DFT results

Q: What does r2SCAN give for an In atom (bonded to 5 O; 3.42 Å from the defect) at an O vacancy (charge +2; the missing O was bonded to 3 In; nearest metals In at 2.0 Å, In at 2.5 Å, In at 3.4 Å, In at 3.5 Å and In at 3.7 Å) in In-Zn-O in the amorphous phase (In:Zn at. ratio 2:1) (remark: such values missed their lab check, which had only other elements; a learned potential made the glass)?
A: The ¹¹⁵In quadrupolar coupling constant C_Q is 143 MHz and the asymmetry parameter of the nuclear quadrupole interaction is 0.10.